Relaxed structures from a DFT study of these cases:
- interstitial H in Al3Ti (I4/mmm)
- interstitial H next to a vacancy of Ti in Al3Ti (I4/mmm)
- off-center H on Al's site in Al3Ti (I4/mmm)

They can include metastable forms and reference structures, such as a clean host or a free molecule. Learned potentials proposed many of the starting structures, and made any amorphous part.

A periodic cell (Al192HTi64), relaxed in r2SCAN:
257
Lattice="0 0 17.1116 0 15.3065 8.5558 -15.3065 0 8.5558" pbc="T T T"
Al -1.913 0.003 2.144
Al -7.653 0 4.279
Al -3.827 0.001 4.281
Al 0.001 0.001 4.281
Ti -5.739 1.913 4.277
Ti -1.913 1.913 4.277
Al -3.827 3.827 4.279
Al 0 3.827 4.279
Ti -1.913 5.74 4.278
Al 0 7.653 4.276
Al -9.567 0 6.416
Al -5.74 0 6.416
Al -1.913 0 6.417
Al -7.653 1.913 6.417
Al -3.827 1.913 6.416
Al 0 1.913 6.416
Al -5.74 3.827 6.417
Al -1.913 3.827 6.417
Al -3.826 5.74 6.416
Al 0 5.74 6.416
Al -1.913 7.656 6.418
Ti -0.004 11.484 8.547
Ti -11.477 0.002 8.557
Ti -7.653 0 8.556
Ti -3.827 0 8.555
Ti 0 0 8.555
Al -13.392 1.914 8.557
Al -9.565 1.914 8.556
Al -5.74 1.913 8.555
Al -1.913 1.914 8.553
Ti -11.479 3.827 8.556
Ti -7.653 3.827 8.556
Ti -3.827 3.826 8.556
Ti 0 3.826 8.556
Al -9.567 5.74 8.557
Al -5.741 5.739 8.556
Al -1.913 5.739 8.556
Ti -7.654 7.653 8.556
Ti -3.829 7.65 8.557
Al -5.741 9.565 8.557
Al -1.913 9.556 8.574
Al -1.913 13.393 8.616
Al -13.393 0.002 10.695
Al -9.566 0.001 10.695
Al -5.74 0.001 10.694
Al -1.913 0.006 10.69
Al -15.305 1.914 10.695
Al -11.479 1.914 10.695
Al -7.653 1.914 10.695
Al -3.827 1.914 10.694
Al 0.001 1.914 10.694
Al -13.392 3.828 10.695
Al -9.566 3.827 10.695
Al -5.741 3.827 10.695
Al -1.913 3.826 10.695
Al -11.479 5.74 10.695
Al -7.654 5.74 10.695
Al -3.827 5.739 10.695
Al 0.001 5.739 10.695
Al -9.567 7.653 10.695
Al -5.741 7.652 10.695
Al -1.913 7.65 10.697
Al -7.654 9.566 10.695
Al -3.828 9.566 10.695
Al -5.74 11.478 10.695
Al -1.913 11.477 10.7
Al -3.829 13.393 10.7
Al -11.48 0 12.835
Al -7.654 0 12.832
Al -3.831 0.005 12.828
Ti -13.394 1.913 12.833
Ti -9.567 1.914 12.834
Ti -5.742 1.915 12.833
Ti -1.913 1.909 12.837
Al -11.48 3.826 12.834
Al -7.654 3.828 12.833
Al -3.827 3.827 12.832
Al 0 3.827 12.832
Ti -13.393 5.739 12.834
Ti -9.567 5.74 12.834
Ti -5.74 5.74 12.834
Ti -1.913 5.74 12.834
Al -11.479 7.652 12.833
Al -7.653 7.653 12.834
Al -3.827 7.653 12.835
Al 0 7.653 12.835
Ti -13.391 9.565 12.833
Ti -9.566 9.566 12.834
Ti -5.739 9.567 12.833
Ti -1.913 9.567 12.833
Al -11.479 11.48 12.832
Al -7.653 11.48 12.835
Al -3.827 11.479 12.836
Al 0.001 11.479 12.836
Ti -9.566 13.393 12.834
Ti -5.74 13.393 12.833
Ti -1.913 13.393 12.835
Al -13.393 0 14.972
Al -9.566 0 14.972
Al -5.75 0.012 14.972
Al -1.913 0.059 14.99
Al -11.48 1.913 14.972
Al -7.658 1.917 14.973
Al -3.839 1.923 14.972
Al -13.393 3.827 14.972
Al -9.568 3.828 14.973
Al -5.744 3.831 14.973
Al -1.913 3.824 14.974
Al -11.479 5.739 14.973
Al -7.654 5.741 14.973
Al -3.826 5.74 14.972
Al 0 5.74 14.972
Al -13.389 7.649 14.973
Al -9.565 7.652 14.973
Al -5.74 7.653 14.972
Al -1.913 7.653 14.972
Al -15.294 9.556 14.972
Al -11.475 9.563 14.973
Al -7.653 9.566 14.972
Al -3.827 9.566 14.972
Al 0 9.566 14.972
Al -13.383 11.467 14.972
Al -9.567 11.48 14.972
Al -5.74 11.48 14.972
Al -1.913 11.48 14.973
Al -11.483 13.393 14.974
Al -7.653 13.393 14.972
Al -3.827 13.393 14.973
Al 0 13.393 14.973
Ti -11.48 0 17.112
Ti -7.656 0.002 17.112
Al -13.393 1.913 17.111
Al -9.568 1.914 17.112
Al -5.741 1.914 17.113
Al -1.913 1.924 17.13
Ti -11.48 3.827 17.112
Ti -7.654 3.827 17.112
Ti -3.829 3.83 17.112
Al -13.392 5.739 17.112
Al -9.567 5.74 17.112
Al -5.741 5.741 17.112
Al -1.913 5.741 17.111
Ti -15.304 7.65 17.112
Ti -11.479 7.653 17.112
Ti -7.653 7.653 17.112
Ti -3.827 7.654 17.112
Ti 0 7.654 17.112
Al -13.392 9.565 17.113
Al -9.565 9.566 17.112
Al -5.74 9.566 17.111
Al -1.913 9.566 17.109
Ti -11.477 11.478 17.112
Ti -7.653 11.48 17.112
Ti -3.827 11.48 17.111
Ti 0 11.48 17.111
Al -13.383 13.393 17.13
Al -9.566 13.393 17.111
Al -5.741 13.393 17.109
Al -1.913 13.393 17.112
Al -13.393 0.001 19.25
Al -3.827 9.566 19.25
Al 0.001 9.566 19.25
Al -5.74 11.479 19.25
Al -1.913 11.474 19.246
Al -3.833 13.393 19.246
Al -9.567 0.001 19.251
Al -5.74 0.002 19.25
Al -11.48 1.914 19.251
Al -7.654 1.914 19.251
Al -3.828 1.914 19.25
Al -13.392 3.827 19.251
Al -9.567 3.827 19.251
Al -5.741 3.828 19.251
Al -1.913 3.829 19.253
Al -11.479 5.74 19.251
Al -7.654 5.74 19.251
Al -3.827 5.741 19.251
Al 0.001 5.741 19.251
Al -13.392 7.652 19.251
Al -9.566 7.653 19.251
Al -5.741 7.653 19.251
Al -1.913 7.654 19.251
Al -15.305 9.566 19.25
Al -11.479 9.566 19.251
Al -7.653 9.566 19.251
Al -13.393 11.478 19.25
Al -9.566 11.479 19.251
Al -15.304 13.393 19.256
Al -11.477 13.393 19.253
Al -7.653 13.393 19.251
Al -15.302 0.005 21.384
Al -11.479 0 21.388
Ti -13.391 1.915 21.389
Ti -9.566 1.914 21.389
Al -11.479 3.828 21.389
Al -7.653 3.826 21.389
Ti -13.393 5.74 21.389
Ti -9.567 5.74 21.39
Ti -5.74 5.739 21.389
Al -11.48 7.653 21.389
Al -7.654 7.652 21.389
Al -3.827 7.653 21.388
Ti -13.394 9.567 21.388
Ti -9.567 9.566 21.389
Ti -5.742 9.565 21.389
Ti -1.913 9.571 21.393
Al -11.48 11.48 21.39
Al -7.654 11.48 21.388
Al -3.831 11.475 21.384
Ti -13.394 13.393 21.389
Ti -9.567 13.393 21.39
Ti -5.735 13.393 21.393
Ti -1.913 13.393 21.394
H -1.913 13.393 23.18
Al -13.383 0.012 23.527
Al -15.294 1.923 23.527
Al -11.475 1.917 23.529
Al -13.389 3.831 23.529
Al -9.565 3.828 23.528
Al -11.479 5.741 23.528
Al -7.654 5.739 23.528
Al -5.744 7.649 23.529
Al -13.393 7.653 23.528
Al -9.568 7.652 23.528
Al -11.48 9.566 23.528
Al -7.658 9.563 23.529
Al -3.839 9.556 23.527
Al -1.913 11.421 23.546
Al -13.393 11.48 23.528
Al -9.566 11.48 23.528
Al -5.75 11.467 23.527
Al -11.48 13.393 23.528
Al -7.65 13.393 23.53
Al -3.886 13.393 23.546
Ti -15.304 3.83 25.668
Al -13.392 5.741 25.668
Ti -11.48 7.653 25.667
Al -13.393 9.566 25.667
Al -9.568 9.566 25.668
Ti -11.48 11.48 25.667
Ti -7.656 11.478 25.668
Ti -3.823 11.484 25.659
Al -13.392 13.393 25.664
Al -9.567 13.393 25.667
Al -5.75 13.393 25.686
Ti -3.823 15.303 25.659
Ti -0.004 15.303 25.659
Al -13.392 7.653 27.807
Al -11.48 9.566 27.807
Al -13.393 11.479 27.806
Al -9.567 11.479 27.807
Al -15.301 13.393 27.802
Al -11.48 13.393 27.807
Al -7.656 13.393 27.808
Al -15.302 11.475 29.939
Ti -13.398 13.393 29.948
Al -15.248 13.393 32.102

A periodic cell (Al192HTi63), relaxed in r2SCAN:
256
Lattice="0 0 17.1116 0 15.3065 8.5558 -15.3065 0 8.5558" pbc="T T T"
Al -0.002 1.96 2.161
Al -1.982 0 2.267
Al -7.654 0 4.279
Al -3.847 0 4.314
Ti -1.91 1.912 4.266
Al -3.827 3.828 4.284
Al 0.001 3.834 4.273
Al 0.001 7.653 4.277
Al -9.57 0 6.416
Al -5.746 0 6.422
Al -1.911 0 6.42
Al -7.655 1.914 6.418
Al -3.828 1.913 6.418
Al 0.001 1.914 6.414
Al -5.741 3.828 6.417
Al -1.909 3.829 6.415
Al -3.827 5.74 6.417
Al 0.001 5.742 6.416
Al -1.913 7.654 6.417
Ti -11.479 0 8.555
Ti -7.652 0 8.556
Ti -3.828 0 8.557
Ti 0.001 0 8.556
Al -13.493 1.809 8.557
Al -9.572 1.911 8.556
Al -5.74 1.914 8.557
Al -1.911 1.912 8.557
Ti -11.498 3.807 8.556
Ti -7.656 3.824 8.556
Ti -3.824 3.824 8.555
Ti 0.001 3.827 8.555
Al -9.572 5.735 8.556
Al -5.74 5.738 8.556
Al -1.913 5.74 8.556
Ti -7.655 7.652 8.556
Ti -3.826 7.653 8.555
Ti 0.001 7.651 8.555
Al -5.739 9.568 8.556
Al -1.912 9.569 8.555
Ti -3.819 11.486 8.555
Al -13.355 0 10.717
Al -9.569 0 10.696
Al -5.742 0 10.694
Al -1.912 0 10.696
Al -11.479 1.92 10.687
Al -7.654 1.913 10.695
Al -3.827 1.91 10.695
Al 0.001 1.913 10.697
Al -13.383 3.827 10.688
Al -9.565 3.826 10.694
Al -5.74 3.827 10.695
Al -1.909 3.828 10.695
Al -11.479 5.741 10.693
Al -7.655 5.739 10.693
Al -3.827 5.74 10.694
Al 0.001 5.742 10.694
Al -9.567 7.652 10.693
Al -5.742 7.653 10.693
Al -1.913 7.654 10.693
Al -7.655 9.565 10.693
Al -3.829 9.562 10.695
Al -5.746 11.476 10.694
Al -1.923 11.472 10.69
Al -0.002 13.347 10.717
Al -3.836 13.373 10.702
Al -15.297 0 12.821
Al -11.472 0 12.828
Al -7.652 0 12.833
Al -3.833 0 12.824
Ti -13.396 1.91 12.822
Ti -9.56 1.914 12.837
Ti -5.743 1.915 12.833
Ti -1.909 1.913 12.839
Al -11.48 3.824 12.835
Al -7.653 3.828 12.835
Al -3.827 3.829 12.825
Ti -13.39 5.745 12.835
Ti -9.566 5.739 12.834
Ti -5.742 5.741 12.833
Ti -1.915 5.747 12.831
Al -11.477 7.653 12.833
Al -7.654 7.653 12.833
Al -3.83 7.653 12.833
Al 0.001 7.653 12.833
Ti -13.389 9.561 12.832
Ti -9.567 9.567 12.833
Ti -5.742 9.566 12.834
Ti -1.915 9.56 12.835
Al -7.654 11.478 12.834
Al -3.827 11.478 12.839
Al 0.001 11.472 12.829
Ti -9.561 13.391 12.831
Ti -5.747 13.389 12.836
Ti -1.91 13.395 12.822
Al -1.958 0 14.909
Al -0.002 1.959 14.946
Al -13.392 0 14.97
Al -9.564 0 14.974
Al -5.73 0 14.97
Al -11.479 1.91 14.971
Al -7.648 1.911 14.976
Al -3.827 1.927 14.97
Al -13.395 3.827 14.97
Al -9.566 3.825 14.973
Al -5.742 3.828 14.974
Al -1.923 3.844 14.965
Al -11.478 5.738 14.972
Al -7.654 5.74 14.974
Al -3.831 5.747 14.972
Al -13.391 7.653 14.973
Al -9.567 7.654 14.974
Al -5.742 7.655 14.974
Al -1.913 7.653 14.973
Al -15.302 9.566 14.971
Al -11.479 9.564 14.974
Al -7.656 9.567 14.974
Al -3.827 9.566 14.973
Al 0.001 9.565 14.972
Al -13.383 11.479 14.98
Al -9.565 11.48 14.974
Al -5.741 11.479 14.973
Al -1.909 11.477 14.971
Al -11.478 13.386 14.98
Al -7.655 13.392 14.973
Al -3.828 13.394 14.974
Al 0.001 13.392 14.97
Ti -11.48 0 17.112
Ti -7.652 0 17.113
Ti -3.763 0 17.121
Al -13.395 1.912 17.112
Al -9.565 1.912 17.112
Al -5.725 1.906 17.112
Al -1.845 1.917 17.058
Ti -11.481 3.823 17.112
Ti -7.649 3.822 17.112
Ti -3.819 3.82 17.111
Al -13.392 5.739 17.111
Al -9.567 5.738 17.112
Al -5.739 5.739 17.112
Al -1.912 5.737 17.111
Ti -11.481 7.654 17.111
Ti -7.655 7.654 17.112
Ti -3.826 7.653 17.111
Ti 0.001 7.655 17.111
Al -13.392 9.572 17.112
Al -9.572 9.572 17.112
Al -5.74 9.568 17.112
Al -1.913 9.567 17.111
Ti -15.302 11.477 17.111
Ti -11.498 11.5 17.112
Ti -7.656 11.482 17.112
Ti -3.824 11.482 17.111
Ti 0.001 11.479 17.111
Al -9.572 13.395 17.112
Al -5.74 13.393 17.113
Al -1.911 13.395 17.113
Al -13.493 13.498 17.113
H -1.936 0 17.509
Al -7.65 1.911 19.249
Al -5.746 3.831 19.25
Al -1.923 3.834 19.246
Al -7.655 5.741 19.249
Al -13.391 7.654 19.249
Al -9.567 7.654 19.249
Al -5.742 7.654 19.249
Al -1.913 7.652 19.249
Al -11.479 9.565 19.249
Al -7.655 9.568 19.249
Al -3.827 9.566 19.25
Al 0.001 9.564 19.25
Al -13.383 11.479 19.244
Al -9.565 11.48 19.25
Al -11.479 13.387 19.243
Al -13.393 0 19.254
Al -9.565 0 19.25
Al -5.73 0 19.258
Al -11.479 1.91 19.253
Al -3.836 1.934 19.258
Al -13.395 3.827 19.252
Al -9.566 3.825 19.25
Al -11.479 5.739 19.251
Al -3.829 5.745 19.25
Al -15.304 9.567 19.251
Al -5.74 11.479 19.25
Al -1.909 11.478 19.251
Al -7.654 13.393 19.25
Al -3.827 13.396 19.251
Al 0.001 13.393 19.253
Al -15.305 0 21.41
Al -11.473 0 21.395
Ti -13.398 1.909 21.402
Ti -9.561 1.915 21.387
Ti -5.747 1.917 21.392
Al -15.304 3.836 21.39
Al -11.481 3.824 21.388
Al -7.654 3.829 21.389
Ti -13.389 5.746 21.387
Ti -9.567 5.74 21.389
Ti -5.742 5.741 21.39
Ti -1.915 5.746 21.391
Al -11.477 7.654 21.389
Al -7.654 7.653 21.389
Al -3.83 7.653 21.389
Ti -13.39 9.562 21.391
Ti -9.566 9.567 21.39
Ti -5.742 9.565 21.389
Ti -1.915 9.56 21.387
Al -11.48 11.482 21.39
Al -7.653 11.479 21.39
Al -3.827 11.478 21.381
Ti -13.396 13.396 21.378
Ti -9.56 13.392 21.393
Ti -5.743 13.391 21.388
Ti -1.909 13.393 21.395
Al -13.35 0 23.506
Al -11.478 1.921 23.536
Al -13.383 3.827 23.536
Al -9.565 3.827 23.53
Al -15.302 5.74 23.527
Al -11.479 5.742 23.53
Al -7.656 5.739 23.53
Al -13.391 7.653 23.529
Al -9.567 7.653 23.53
Al -5.742 7.652 23.529
Al -11.478 9.568 23.528
Al -7.654 9.566 23.53
Al -3.831 9.56 23.528
Al -13.395 11.48 23.526
Al -9.566 11.481 23.529
Al -5.742 11.478 23.53
Al -1.923 11.463 23.521
Al -0.002 13.348 23.502
Al -11.479 13.397 23.526
Al -7.648 13.396 23.532
Al -3.827 13.38 23.526
Al -1.845 13.389 25.614
Ti -15.302 3.829 25.667
Al -13.392 5.735 25.668
Ti -11.481 7.652 25.667
Al -13.392 9.567 25.667
Al -9.567 9.568 25.667
Ti -11.481 11.483 25.668
Ti -7.649 11.484 25.668
Al -13.395 13.395 25.668
Al -9.565 13.395 25.668
Al -5.725 13.401 25.668
Al -15.304 5.739 27.807
Al -13.391 7.652 27.805
Al -11.479 9.568 27.806
Al -13.395 11.48 27.808
Al -9.566 11.481 27.806
Al -11.479 13.397 27.809
Al -7.65 13.395 27.805
Al -15.304 11.47 29.946
Al -11.481 11.482 29.944
Ti -13.398 13.397 29.958

A periodic cell (Al192HTi63), relaxed in r2SCAN:
256
Lattice="0 0 17.1116 0 15.3065 8.5558 -15.3065 0 8.5558" pbc="T T T"
Al -1.956 0 2.158
Al 0 1.956 2.158
Al 0 0 4.238
Al -7.654 0 4.278
Al -3.833 0 4.272
Ti -1.91 1.91 4.264
Al -3.826 3.826 4.279
Al 0 3.833 4.272
Al 0 7.654 4.278
Al -9.576 0 6.417
Al -5.742 0 6.417
Al -1.911 0 6.41
Al -7.656 1.912 6.418
Al -3.827 1.909 6.414
Al 0 1.911 6.41
Al -5.739 3.827 6.416
Al -1.909 3.827 6.414
Al -3.827 5.739 6.416
Al 0 5.742 6.417
Al -1.912 7.656 6.418
Al 0 9.576 6.417
Ti -11.482 0 8.555
Ti -7.652 0 8.556
Ti -3.826 0 8.557
Ti 0 0 8.551
Al -13.475 1.832 8.57
Al -9.572 1.912 8.557
Al -5.739 1.913 8.555
Al -1.912 1.912 8.554
Ti -11.491 3.815 8.556
Ti -7.654 3.825 8.556
Ti -3.824 3.824 8.556
Ti 0 3.826 8.557
Al -9.569 5.737 8.556
Al -5.738 5.738 8.556
Al -1.913 5.739 8.555
Ti -7.653 7.653 8.555
Ti -3.825 7.654 8.556
Ti 0 7.652 8.556
Al -5.737 9.569 8.556
Al -1.912 9.572 8.557
Ti -3.815 11.491 8.556
Ti 0 11.482 8.555
Al -1.832 13.475 8.57
Al -13.351 0 10.714
Al -9.569 0 10.696
Al -5.741 0 10.694
Al -1.915 0 10.694
Al -11.476 1.922 10.688
Al -7.654 1.913 10.694
Al -3.826 1.911 10.698
Al 0 1.915 10.694
Al -13.384 3.831 10.688
Al -9.563 3.828 10.693
Al -5.739 3.827 10.696
Al -1.911 3.826 10.698
Al -11.478 5.743 10.693
Al -7.653 5.74 10.694
Al -3.827 5.739 10.696
Al 0 5.741 10.694
Al -9.566 7.653 10.694
Al -5.74 7.653 10.694
Al -1.913 7.654 10.694
Al -7.653 9.566 10.694
Al -3.828 9.563 10.693
Al 0 9.569 10.696
Al -5.743 11.478 10.693
Al -1.922 11.476 10.688
Al -3.831 13.384 10.688
Al 0 13.351 10.714
Al -11.473 0 12.828
Al -7.653 0 12.834
Al -3.836 0 12.832
Al 0 0 12.795
Ti -13.397 1.91 12.82
Ti -9.56 1.915 12.836
Ti -5.746 1.916 12.832
Al -11.481 3.826 12.834
Al -7.653 3.829 12.834
Al -3.825 3.825 12.834
Al 0 3.836 12.832
Ti -13.391 5.746 12.836
Ti -9.566 5.741 12.834
Ti -5.74 5.74 12.833
Ti -1.916 5.746 12.832
Al -11.477 7.653 12.834
Al -7.653 7.653 12.833
Al -3.829 7.653 12.834
Al 0 7.653 12.834
Ti -13.39 9.561 12.832
Ti -9.566 9.566 12.833
Ti -5.741 9.566 12.834
Ti -1.915 9.56 12.836
Al -7.653 11.477 12.834
Al -3.826 11.481 12.834
Al 0 11.473 12.828
Ti -9.561 13.39 12.832
Ti -5.746 13.391 12.836
Ti -1.91 13.397 12.82
Ti -1.905 1.905 12.852
Al -13.395 0 14.966
Al -9.565 0 14.973
Al -5.73 0 14.973
Al -1.953 0 14.953
Al -11.479 1.909 14.97
Al -7.651 1.912 14.974
Al -3.829 1.926 14.983
Al 0 1.953 14.953
Al -13.397 3.827 14.97
Al -9.567 3.827 14.972
Al -5.743 3.828 14.974
Al -1.926 3.829 14.983
Al -11.48 5.739 14.972
Al -7.653 5.74 14.974
Al -3.828 5.743 14.974
Al 0 5.73 14.973
Al -13.394 7.656 14.974
Al -9.567 7.653 14.974
Al -5.74 7.653 14.974
Al -1.912 7.651 14.974
Al -11.478 9.563 14.974
Al -7.653 9.567 14.974
Al -3.827 9.567 14.972
Al 0 9.565 14.973
Al -13.381 11.477 14.983
Al -9.563 11.478 14.974
Al -5.739 11.48 14.972
Al -1.909 11.479 14.97
Al -11.477 13.381 14.983
Al -7.656 13.394 14.974
Al -3.827 13.397 14.97
Al 0 13.395 14.966
H 0 0 15.456
Ti -11.48 0 17.113
Ti -7.654 0 17.112
Ti -3.824 0 17.111
Al -1.832 1.832 17.126
Al -13.395 1.912 17.109
Al -9.567 1.913 17.111
Al -5.734 1.912 17.113
Ti -11.483 3.824 17.111
Ti -7.653 3.825 17.112
Ti -3.815 3.815 17.112
Ti 0 3.824 17.111
Al -13.394 5.739 17.111
Al -9.568 5.738 17.112
Al -5.737 5.737 17.112
Al -1.912 5.734 17.113
Ti -11.481 7.654 17.112
Ti -7.653 7.653 17.111
Ti -3.825 7.653 17.112
Ti 0 7.654 17.112
Al -13.394 9.572 17.113
Al -9.569 9.569 17.112
Al -5.738 9.568 17.112
Al -1.913 9.567 17.111
Ti -11.491 11.491 17.112
Ti -7.654 11.481 17.112
Ti -3.824 11.483 17.111
Ti 0 11.48 17.113
Al -9.572 13.394 17.113
Al -5.739 13.394 17.111
Al -1.912 13.395 17.109
Al -13.475 13.475 17.126
Al -7.652 1.913 19.249
Al -3.831 1.922 19.244
Al -5.743 3.828 19.249
Al -1.922 3.831 19.244
Al -7.653 5.74 19.249
Al -3.828 5.743 19.249
Al -13.393 7.654 19.249
Al -9.566 7.653 19.249
Al -5.74 7.653 19.249
Al -1.913 7.652 19.249
Al -11.478 9.563 19.249
Al -7.653 9.566 19.249
Al -13.384 11.476 19.244
Al -9.563 11.478 19.249
Al -11.476 13.384 19.244
Al -7.654 13.393 19.249
Al -13.391 0 19.25
Al -9.565 0 19.25
Al -5.737 0 19.251
Al -11.48 1.911 19.254
Al -13.395 3.826 19.254
Al -9.567 3.827 19.252
Al -11.48 5.739 19.252
Al 0 5.737 19.251
Al -3.827 9.567 19.252
Al 0 9.565 19.25
Al -5.739 11.48 19.252
Al -1.911 11.48 19.254
Al -3.826 13.395 19.254
Al 0 13.391 19.25
Al -11.47 0 21.388
Ti -13.402 1.905 21.408
Ti -9.561 1.916 21.387
Ti -5.746 1.915 21.392
Al -11.482 3.825 21.39
Al -7.653 3.829 21.39
Ti -13.39 5.746 21.387
Ti -9.566 5.74 21.389
Ti -5.741 5.741 21.39
Ti -1.915 5.746 21.392
Al -11.477 7.653 21.39
Al -7.653 7.653 21.389
Al -3.829 7.653 21.39
Ti -13.391 9.56 21.392
Ti -9.566 9.566 21.39
Ti -5.74 9.566 21.389
Ti -1.916 9.561 21.387
Al -11.481 11.481 21.39
Al -7.653 11.477 21.39
Al -3.825 11.482 21.39
Al 0 11.47 21.388
Ti -13.397 13.397 21.376
Ti -9.56 13.391 21.392
Ti -5.746 13.39 21.387
Ti -1.905 13.402 21.408
Al -13.354 0 23.508
Al -11.477 1.926 23.539
Al -13.381 3.829 23.539
Al -9.563 3.828 23.53
Al -11.478 5.743 23.53
Al -7.653 5.74 23.53
Al -13.394 7.651 23.53
Al -9.567 7.653 23.53
Al -5.74 7.653 23.53
Al -11.48 9.567 23.528
Al -7.653 9.567 23.53
Al -3.828 9.563 23.53
Al -13.397 11.479 23.525
Al -9.567 11.48 23.528
Al -5.743 11.478 23.53
Al -1.926 11.477 23.539
Al -11.479 13.397 23.525
Al -7.651 13.394 23.53
Al -3.829 13.381 23.539
Al 0 13.354 23.508
Al -13.394 5.734 25.668
Ti -11.481 7.653 25.668
Al -13.394 9.567 25.667
Al -9.568 9.568 25.668
Ti -11.483 11.483 25.667
Ti -7.653 11.481 25.668
Al -13.395 13.395 25.665
Al -9.567 13.394 25.667
Al -5.734 13.394 25.668
Al -13.393 7.652 27.805
Al -11.48 9.567 27.807
Al -13.395 11.48 27.81
Al -9.567 11.48 27.807
Al -11.48 13.395 27.81
Al -7.652 13.393 27.805
Al -11.482 11.482 29.946
Ti -13.402 13.402 29.964
